DFT results

At the optB88-vdW//rev-vdW-DF2 level, the reaction Pt(C2H5)F5* → PtF5* + C2H5* on Pt(111) (remark: this method puts whole depositions too far uphill) shows a ΔE of reaction with adsorbates at infinite separation of 0.19 eV.
At the r2SCAN+rVV10//rev-vdW-DF2 level, the surface reaction H2O(ads) → OH(ads) + H(ads) on Rh(211) precovered with 1.7 ethylcyclopentadienyl groups per nm² (surface cell area 1.78 nm²) (remark: not checked against measurements; the slab's lower magnetic state isn't used) shows a ΔE of reaction with adsorbates at infinite separation of -0.58 eV.
According to r2SCAN+rVV10//rev-vdW-DF2, the Si(CH3)3* fragmentation step giving Si(CH3)2* + CH3* on an Co(0001) slab (remark: not checked against measurements) has a ΔE of reaction with adsorbates at infinite separation of -0.07 eV.
At the optB88-vdW//rev-vdW-DF2 level, Si3H8(a) → SiH3SiH2SiH2(a) + H(a) on Ti5Si3(0001)-Si/Ti (remark: not checked against measurements; the program warned about an electronic state; an adsorbate has partly split) shows a ΔE of reaction with adsorbates at infinite separation of -1.71 eV.
At the RPBE//r2SCAN+rVV10 level, the etch step (*O)2SiF(OH) + HF(g) + NH3(g) → (*O)2SiF2 + H2O(g) + NH3(g) (HF replacing OH, with NH3 as the proton's relay) on OH-terminated a-SiO2, 4.1 OH/nm² (Si site with initial d(Si–F) = 1.59 Å and d(Si–O) = 1.59, 1.61, 1.63 Å, 1.45 nm² supercell) (remark: not checked against measurements; one patch of a glass that a learned potential made; one site of one small amorphous model; the reference surface relaxed to a lower form; the surface is metastable, as it has a lower form) shows a reaction energy at infinite separation of both reactants and products of -0.17 eV.
According to r2SCAN+rVV10//rev-vdW-DF2, the reaction Ni(tmeda)Cl2* + Al(CH3)3* → Ni(tmeda)Cl* + Al(CH3)3Cl* on Ni(111) (tmeda: tetramethylethylenediamine) (remark: this method puts whole depositions too far uphill; a bond is so stretched that an adsorbate may be little more than its pieces) has a ΔE of reaction with adsorbates at infinite separation of -1.02 eV.
According to rev-vdW-DF2//r2SCAN+rVV10, the reaction SbCl3(g) → SbCl2* + Cl* (dissociative adsorption; SbCl2 goes to the Si rest atom and Cl to the Si adatom) at an adatom and the nearest rest atom (bare Si and bare Si) on clean Si(111)-2×2 with adatoms (1.54 nm² cell) (remark: not checked against measurements; other bonds change too) has an energy of reaction, from isolated reactants to product of -1.88 eV.
According to RPBE//r2SCAN+rVV10, the reaction O-H* + Sn(OMe)4 → O-Sn(OMe)3* + MeOH (first ligand exchange) on hydroxylated β-Ga2O3(010) with 5.8 terminal and 5.8 bridging OH/nm² (1.37 nm² surface cell) (remark: not checked against measurements) has an E_rxn (separated products vs. separated reactants) of 0.33 eV, an E_rxn at the most stable site found (separated products vs. separated reactants) of -0.66 eV, an E(adsorbed products) − E(separated reactants), before desorption of -0.13 eV and an E_des of the gaseous product of 0.46 eV.
At the rev-vdW-DF2 level, Br transfer from adsorbed SiBr2I to the Mo/Si-terminated tetragonal MoSi2(110) surface to give SiBrI* and Br* (remark: not checked against measurements) shows a ΔE of reaction with adsorbates at infinite separation of -0.29 eV.
According to RPBE//rev-vdW-DF2, the reaction SiHCl3* → SiHCl2* + Cl* on Si-terminated CoSi2(111) precovered with 3.4 (EtCp) per nm² (1.49 nm² cell) (remark: not checked against measurements; the layer rearranges into a lower form than its reference; the layer has a lower arrangement that the search missed) has a ΔE of reaction with adsorbates at infinite separation of 1.06 eV.
At the rev-vdW-DF2 level, H loss from adsorbed CHC to give C2* and H* on Al/Rh-terminated RhAl(110) with 15.8 atoms/nm² of predeposited Al (surface cell area 1.01 nm²) (remark: not checked against measurements; the surface itself rearranges; an adsorbed state may be short-lived) shows a ΔE of reaction with adsorbates at infinite separation of 0.68 eV.
At the r2SCAN on r2SCAN+rVV10 geometries level, the reaction La-O + HCl → La-Cl + H-O of one molecule with one La-O bond in La2O3 glass (at one representative 2.46 Å La–O bond, attacked La coordinated by 7 O, leaving O by 4 La at 104°, 106° and 135° to that bond) (remark: the same calculation in r2SCAN+rVV10 missed its lab check on reaction energies; a learned potential made the glass; other bonds change too; the search is unsure in glasses with a metal; the molecule falls apart with no barrier; the attacked bond doesn't fully break; includes a lasting rearrangement of the glass) shows an energy of reaction from the separated gas molecule and glass, negative when energetically favored of -1.11 eV.